Crystal	System	Functional	Remark	Result
the aqueous cleavage of the Si-H bond of Si(GeH3)2(SiH3)-H (a cluster model of SiGe) by HF2⁻	3 further explicit waters, etchant at 1 mol/L, associative path	r2SCAN-D4/SMD//B3LYP-D4	this method missed its lab check	Gibbs free energy barrier at 25 °C (largest rise from the reactants or any preceding minimum) 77.7 kJ/mol; per-bond log10 TST rate (rate in s⁻¹) for 1 M etchant at T = 25 °C -0.8
a-SiO2 on a-InGaZnO4 (model 2)	O atom (bonded to 2 Ga at 1.82 to 1.90 Å and 1 Zn at 1.97 Å; 7.0 Å into the amorphous InGaZnO4 from the interface) in a stack	HSE06 ΔSCF	atoms' shifts narrowly missed their lab check; one small model of the interface	O 1s core-level shift with respect to the mean binding energy in the a-InGaZnO4 interior -0.28 eV
N on O's site in amorphous In-Ga oxide (In:Ga = 2:1)	at an O site originally bonded to Ga at 1.85 Å, In at 2.07 Å, In at 2.11 Å, Fermi level at the conduction band minimum, against ½N2 and ½O2	HISS	a learned potential made the glass; not checked against measurements, and a related check on crystals missed; a single hole may be bound too weakly; one site in one model; may include the glass's own relaxation	charged-state formation energy (q = 0) 4.78 eV
unsupported (101) nanosheet comprising 8 cationic layers of orthorhombic Pca21-HfO2	c as the polar axis, unpassivated	r2SCAN+rVV10	not checked against measurements; it may have no barrier to the lower form; only metastable	mean nearest-neighbor cation–anion distance in cation layer 1 from the polarization's positive face 2.061 Å; mean nearest-neighbor cation–anion distance in cation layer 2 from the polarization's positive face 2.119 Å; mean nearest-neighbor cation–anion distance in cation layer 3 from the polarization's positive face 2.125 Å; mean nearest-neighbor cation–anion distance in cation layer 4 from the polarization's positive face 2.119 Å; mean nearest-neighbor cation–anion distance in cation layer 5 from the polarization's positive face 2.119 Å; mean nearest-neighbor cation–anion distance in cation layer 6 from the polarization's positive face 2.124 Å
OH-covered wurtzite ZnO(0001) with 5.6 bridging OH groups per nm²	reaction O-H* + SiH2Cl2 → O-SiH2Cl* + HCl (first ligand exchange), 1.08 nm² surface cell	r2SCAN+rVV10	other bonds change too; the polar slab has an unscreened field	ΔE_ZPE of the overall reaction, from separated reactants to separated products -0.08 eV
a-InGaZnO (In:Ga:Zn = 1:1:2)	O atom (bonded to 2 In, 1 Ga and 1 Zn at 1.89 to 2.36 Å), defect-free, melt-quenched sample 1	r2SCAN meta-GGA	such values missed their lab check; a learned potential made the glass	¹⁷O C_Q 3.88 MHz; EFG tensor asymmetry 0.80
GaN (gallium nitride)	cobalt dopant on a gallium site (Co_Ga), 1 × 10^20 defects per cm^3, each with charge -1 and 3 unpaired electrons, no scattering by free carriers, mean over crystal directions	HSE06 (partly with r2SCAN force constants) + T-matrix and Boltzmann transport	the same calculation in r2SCAN missed its lab check on dopants that give free carriers; leaves out scattering by the defect's spin or reorientation	lattice thermal conductivity at 300 K with defect scattering from the mass difference only 227 W/(m·K)
AsH3/r-TiO2(110) (clean)	undissociated, 0.87 molecules/nm²	r2SCAN+rVV10	-	minimum As-Ti distance between adsorbate As and surface Ti 2.83 Å; largest-magnitude change in As-H bond length on adsorption (signed) -0.013 Å
a rearranged form of bare β-Ga2O3(010), after adsorbing 15.3 HF per nm²	1.37 nm² cell	HSE06//r2SCAN+rVV10	a rebuilt layer, which a real surface needn't reach	VBM of the upper half of the slab vs. vacuum -9.00 eV; CBM of the slab's upper half vs. vacuum -3.23 eV
Ti(cyclo[CCHCHCHCH])Cl3 adsorbed on Si-terminated C49-TiSi2(021) (axes a < c < b)	-	rev-vdW-DF2	-	nearest surface Si distance from adsorbate C 1.90 Å; maximum Ti–C bond distance in the adsorbate 2.38 Å; r_max(C–C), adsorbate-internal bonds 1.45 Å; maximum Ti–Cl bond distance in the adsorbate 2.24 Å
gas-phase ion-pair formation e⁻ + Si(NHMe) → Si⁻ + NHMe⁺ (rearranged) + e⁻	-	ωB97M-V//ωB97X-D3(BJ)	not checked against measurements	Eth (thermochemical, 0 K) 8.85 eV
adsorbed MoF2 on Mo(110)	-	optB88-vdW//rev-vdW-DF2	the same calculation in rev-vdW-DF2 missed its lab check	energy of formation from Mo(s), HF(g) and H2(g) -2.18 eV